Calculated properties

MgVSe$_2$ (C2/m); GGA-PBEsol; average distance from the Se site to its 6 nearest neighbors 2.659 angstrom